solid Co(phen)(acac)2, molecular crystal, space group Pbcn, 4 formula units per primitive cell by rev-vdW-DF2 → mean Co-O bond length 2.037 Å, mean Co-N bond length 2.113 Å, shortest intermolecular O-H contact 2.42 Å, shortest intermolecular H-H contact 2.15 Å, shortest intermolecular O-C contact 3.06 Å, shortest intermolecular Co-C contact 4.19 Å